r2SCAN meta-GGA run on K3NaCr2O8 (P-3m1) finished: frequency of the strongest IR mode = 914 cm⁻¹, integrated IR intensity (strongest peak) = 2639 km/mol, sum of infrared (IR) band intensities = 5083 km/mol, highest polar longitudinal optical phonon frequency = 1030 cm⁻¹
DFT (PBEsol) run on hexagonal Gd₂O₃ (P-3m1) finished: frequency of the strongest IR mode = 208 cm⁻¹, integrated IR intensity (strongest peak) = 1771 km/mol, sum of infrared (IR) band intensities = 4346 km/mol, highest polar longitudinal optical phonon frequency = 586 cm⁻¹
r2SCAN+rVV10 and r2SCAN run on AuLaBaSe₂S (Cmcm) finished: frequency of the strongest IR mode = 130 cm⁻¹, integrated IR intensity (strongest peak) = 337 km/mol, sum of infrared (IR) band intensities = 1628 km/mol, highest polar longitudinal optical phonon frequency = 261 cm⁻¹
r2SCAN meta-GGA run on BiLaO₂Se (P2₁/m) finished: frequency of the strongest IR mode = 250 cm⁻¹, integrated IR intensity (strongest peak) = 1469 km/mol, sum of infrared (IR) band intensities = 4848 km/mol, highest polar longitudinal optical phonon frequency = 512 cm⁻¹
r2SCAN meta-GGA run on LiNd2HO3 (Immm) finished: frequency of the strongest IR mode = 296 cm⁻¹, integrated IR intensity (strongest peak) = 1244 km/mol, sum of infrared (IR) band intensities = 7417 km/mol, highest polar longitudinal optical phonon frequency = 1468 cm⁻¹
r2SCAN meta-GGA run on intermetallic Nb₂FePtSn₂ (I-42d) finished: frequency of the strongest IR mode = 269 cm⁻¹, integrated IR intensity (strongest peak) = 1922 km/mol, sum of infrared (IR) band intensities = 4832 km/mol, highest polar longitudinal optical phonon frequency = 312 cm⁻¹
r2SCAN meta-GGA run on barium strontium silicide (BaSrSi) (Pnma) finished: frequency of the strongest IR mode = 160 cm⁻¹, integrated IR intensity (strongest peak) = 573 km/mol, sum of infrared (IR) band intensities = 1864 km/mol, highest polar longitudinal optical phonon frequency = 235 cm⁻¹
r2SCAN meta-GGA run on Tl₃BS₃ (P2₁/m) finished: frequency of the strongest IR mode = 812 cm⁻¹, integrated IR intensity (strongest peak) = 937 km/mol, sum of infrared (IR) band intensities = 3083 km/mol, highest polar longitudinal optical phonon frequency = 837 cm⁻¹
r2SCAN meta-GGA run on barium zirconium oxide (Ba₃Zr₂O₇) (I4/mmm) finished: frequency of the strongest IR mode = 211 cm⁻¹, integrated IR intensity (strongest peak) = 3641 km/mol, sum of infrared (IR) band intensities = 14294 km/mol, highest polar longitudinal optical phonon frequency = 678 cm⁻¹
r2SCAN+U and HSE06 run on MnSeO₄ (Pnma) finished: frequency of the strongest IR mode = 785 cm⁻¹, integrated IR intensity (strongest peak) = 617 km/mol, sum of infrared (IR) band intensities = 2961 km/mol, highest polar longitudinal optical phonon frequency = 946 cm⁻¹
r2SCAN+rVV10 and r2SCAN run on SiOF₂ (Pnna) finished: frequency of the strongest IR mode = 1058 cm⁻¹, integrated IR intensity (strongest peak) = 534 km/mol, sum of infrared (IR) band intensities = 1522 km/mol, highest polar longitudinal optical phonon frequency = 1178 cm⁻¹
r2SCAN+U+rVV10 and HSE06 run on potassium molybdenum chloride (K₃MoCl₆) (P2₁/c) finished: frequency of the strongest IR mode = 295 cm⁻¹, integrated IR intensity (strongest peak) = 170 km/mol, sum of infrared (IR) band intensities = 1205 km/mol, highest polar longitudinal optical phonon frequency = 332 cm⁻¹